Computed values

1. Ga3S4Sb (I4/mmm): PBEsol density of states within about 0.2 eV of the Fermi level 0.473 states/eV per atom
2. C2Ge2TaZr3 (Cmm2): PBE density of states within about 0.2 eV of the Fermi level 0.524 states/eV per atom
3. ordered Ta0.5Nb0.5C (R-3m), +3.6% (0001) biaxial strain, out-of-plane dimension fixed: PBE density of states within about 0.2 eV of the Fermi level 0.379 states/eV per atom, mean Fermi velocity 6.770 10⁵ m/s, energy relative to the unstrained cell 61.44 meV/atom, mean in-plane stress, positive in tension 22.58 GPa
4. NiSi (Pmmn), -1.2% uniaxial strain along [010]: r2SCAN density of states within about 0.2 eV of the Fermi level 0.258 states/eV per atom, mean Fermi velocity 6.091 10⁵ m/s, energy relative to the unstrained cell 0.411 meV/atom, uniaxial stress, positive in tension -0.883 GPa
5. ZrS2 (zirconium disulphide) (Fm-3m): GFN1-xTB (tight binding) density of states within about 0.2 eV of the Fermi level 0.619 states/eV per atom, mean Fermi velocity 1.246 10⁵ m/s
6. ordered SnSi1.5Ge1.5C (R3m), biaxial ε∥ = -1.2%, (0001) plane: PBE density of states within about 0.2 eV of the Fermi level 0.139 states/eV per atom, energy relative to the unstrained cell 3.302 meV/atom, mean in-plane stress, positive in tension -1.978 GPa
7. BiSe4Ta (Cm): LDA density of states within about 0.2 eV of the Fermi level 0.304 states/eV per atom
8. ordered Sn0.375Ge0.625 (P3m1), +0.75% uniaxial deformation along [11-20]: PBEsol density of states within about 0.2 eV of the Fermi level 0.156 states/eV per atom, energy relative to the unstrained cell 0.227 meV/atom, uniaxial stress, positive in tension 0.464 GPa
9. B2 YZn (Pm-3m): r2SCAN density of states within about 0.2 eV of the Fermi level 0.892 states/eV per atom, mean Fermi velocity 3.932 10⁵ m/s
10. TiTaCSi (R3m), at 6 GPa: LAK density of states within about 0.2 eV of the Fermi level 0.507 states/eV per atom, mean Fermi velocity 5.002 10⁵ m/s
11. Na3Sb (Pmm2), at 4 GPa: r2SCAN (remark: doubtful) density of states within about 0.2 eV of the Fermi level 0.183 states/eV per atom, mean Fermi velocity 7.759 10⁵ m/s
12. ordered Li2Sn0.5Si0.5P2 (Amm2), P = 6 GPa: PBEsol density of states within about 0.2 eV of the Fermi level 0.186 states/eV per atom
13. CoNiPt (P3m1), -0.75% uniaxial deformation along [11-20]: PBEsol density of states within about 0.2 eV of the Fermi level 1.151 states/eV per atom, mean Fermi velocity 3.335 10⁵ m/s, spin polarisation near the Fermi level -69.91 %, largest spin moment on one atom 1.797 μB, energy relative to the unstrained cell 0.762 meV/atom, uniaxial stress, positive in tension -2.701 GPa
14. CoPd (P-3m1): PBEsol density of states within about 0.2 eV of the Fermi level 1.217 states/eV per atom, spin polarisation near the Fermi level -57.73 %, largest spin moment on one atom 1.933 μB [lab value: CoPd (phase not stated): ordered moment 1.97 μB (for Co, neutron diffraction)]
15. ZrCrN2 (P-3m1): WC (remark: not the ground state) density of states within about 0.2 eV of the Fermi level 0.342 states/eV per atom, mean Fermi velocity 3.408 10⁵ m/s, spin polarisation near the Fermi level 46.58 %, largest spin moment on one atom 2.260 μB
16. ordered Ta0.5Nb0.5Co3 (P-6m2), +0.75% uniaxial deformation along [11-20]: rSCAN density of states within about 0.2 eV of the Fermi level 0.869 states/eV per atom
17. TaN (tantalum(III) nitride) (P6_3/mmc): PBE density of states within about 0.2 eV of the Fermi level 0.263 states/eV per atom
18. Br3Cs4PSn (P-6m2): PBE (remark: doubtful) density of states within about 0.2 eV of the Fermi level 0.199 states/eV per atom
19. L12 Fe3Ga (Pm-3m), -1.5% uniaxial strain along [001]: PBEsol (remark: doubtful) density of states within about 0.2 eV of the Fermi level 0.452 states/eV per atom, spin polarisation near the Fermi level -26.15 %
20. AlAs (R-3m), on the lattice of AlSb: PBEsol density of states within about 0.2 eV of the Fermi level 0.562 states/eV per atom, mean Fermi velocity 10.59 10⁵ m/s
21. Mo7Ru (P2/m): PBEsol density of states within about 0.2 eV of the Fermi level 0.907 states/eV per atom
22. AsGaPd5 (P4/mmm): PBE density of states within about 0.2 eV of the Fermi level 0.123 states/eV per atom
23. Cu2Mg (Fd-3m), P = 15 GPa: LDA density of states within about 0.2 eV of the Fermi level 0.403 states/eV per atom
24. L12 Ni3Sn: LDA (remark: doubtful) density of states within about 0.2 eV of the Fermi level 0.458 states/eV per atom
25. Si4GeSn3 (Cmm2), +1.6% biaxial strain in the (001) plane: vdW-DF-C09 density of states within about 0.2 eV of the Fermi level 0.027 states/eV per atom
26. TaCrN2 (Imm2): PBEsol density of states within about 0.2 eV of the Fermi level 0.547 states/eV per atom, mean Fermi velocity 2.782 10⁵ m/s
27. CKPTi2 (P4mm): r2SCAN (remark: doubtful) density of states within about 0.2 eV of the Fermi level 0.174 states/eV per atom
28. hcp metallic silver: PBEsol density of states within about 0.2 eV of the Fermi level 0.280 states/eV per atom, mean Fermi velocity 13.34 10⁵ m/s
29. InSbSe3 (R3m), using the BiSbSe3 cell parameters: PBEsol density of states within about 0.2 eV of the Fermi level 0.453 states/eV per atom
30. BiNbTe2 (P-3m1): r2SCAN density of states within about 0.2 eV of the Fermi level 0.904 states/eV per atom, mean Fermi velocity 3.397 10⁵ m/s
31. Fe7Ru (P-6m2): PBEsol density of states within about 0.2 eV of the Fermi level 1.112 states/eV per atom, shear modulus (Hill average) 198.1 GPa, Young's modulus (Hill average) 493.9 GPa, elastic constant C11 588.8 GPa, elastic constant C12 198.4 GPa, elastic constant C13 173.3 GPa
32. CuInO2 (P4mm), at 6 GPa: PBEsol density of states within about 0.2 eV of the Fermi level 0.251 states/eV per atom, mean Fermi velocity 6.367 10⁵ m/s